Formula; Space group; System; Method; Remark; Result
PbCdSeTe; R3m; +2.4% biaxial strain in the (10-10) plane, other dimensions held; PBE; doubtful; strain-induced change in total energy 9.740 meV atom⁻¹
Pb3Se2Te; P-3m1; (0001) biaxial strain, ε = +1.5%; MACE-MPA-0 (machine-learned potential); -; "strain-induced change in total energy 2.566 meV atom⁻¹; average in-plane stress (σxx + σyy)/2 (tensile > 0) 0.855 GPa"
Al2PAs; P3m1; +1.5% equibiaxial strain in (0001), other strain components zero; MACE-MPA-0+D3(BJ) (machine-learned potential); -; "strain-induced change in total energy 6.569 meV atom⁻¹; average in-plane stress (σxx + σyy)/2 (tensile > 0) 3.187 GPa"
rock-salt BaS; Fm-3m; +2% uniaxial strain along [001]; PBEsol; -; "strain-induced change in total energy 3.482 meV atom⁻¹; longitudinal stress in uniaxial tension (+) or compression (−) 1.747 GPa"